First-principles data

Crystal	System	Method	Remark	Mean length of the stretching bonds [Å]
Q³ α-cristobalite SiO2(101) surface (4.9 SiOH nm⁻²)	band of the Si-H stretch of SiH2 bonded to N and O (2 modes per cell) at the reacting site after the step O-SiMe3* + SiH2(NEt2)2 → O-SiH2(NEt2)* + SiMe3(NEt2) (earlier: SiMe3(NMe2) binds at O-H and loses NMe2 as HNMe2), slab model with a cell area of 1.6 nm²	rev-vdW-DF2	the product may have lower forms	1.492